Calculated properties

formula  symmetry  system  functional  remark  result
O1-nickel dioxide  #164  neutral Fᵢ defect, 27-atom host supercell  LDA  doubtful: the moment doesn't fit the electron count, so bands are partly filled on this k-mesh  computed widest band gap in the vicinity of the Fermi level 0.469 eV; computed electronic gap between occupied and empty levels 0.000 eV
InGa₂As₂Sb  #156  (112̄0) facet, slab thickness = 4.3 Å  PBEsol  -  E_surf 0.4 J m⁻²
ordered CdSe₀.₅Te₀.₅  #156  (112̄0) facet, slab thickness = 4.4 Å  PBE0@PBE  -  EA 2.9 eV
VNbCN  #160  B_C defect, 1 out of 7  PBE  -  lattice constant a 3.064 angstrom; lattice constant c 14.94 angstrom; average distance from the dopant site to its 6 nearest neighbors 2.155 angstrom; relative change in volume per atom 0.492 %
2H-gallium arsenide  -  Sc_Ga defect, 1 out of 24  PBEsol  -  substitution energy -0.6 eV
thallium bismuth telluride  -  (112̄0)-oriented slab, film thickness ~11 Å  PBE  doubtful  work function 4.1 eV
SiC₂O₆  #21  -  MACE-MPA-0 (machine-learned potential)  doubtful: the cell and its end members may not have kept one structure  mixing energy relative to SiO₂ and CO₂ in the P6222 structure -34.90 meV per atom
HfTa4C5  C2/m  -  PBEsol  -  lattice constant a 10.49 angstrom; unit cell dimension b 3.160 angstrom; lattice constant c 7.747 angstrom
TiTaC₂  #166  -  PBEsol  -  density of electronic states g(E) within roughly 0.2 eV on either side of the Fermi level 0.294 states/eV per atom; Fermi velocity averaged over the Fermi surface 6.827 10⁵ m/s
ordered Si₀.₅Sn₀.₅  #8  neutral Va_Sn defect (site 2 of 5), 30-atom cell, Si-rich growth conditions  PBEsol  -  defect formation energy 2.0 eV
ordered InGa₀.₅Al₀.₅O₃  #187  neutral Va_O defect (next to 1 Al), 30-atom supercell, elemental reference states  SevenNet-0 (machine-learned potential)  -  defect formation energy 4.5 eV
ordered In₀.₅Al₀.₅P  #26  (010) facet, slab thickness = 13.8 Å  rVV10  -  ionization potential 5.4 eV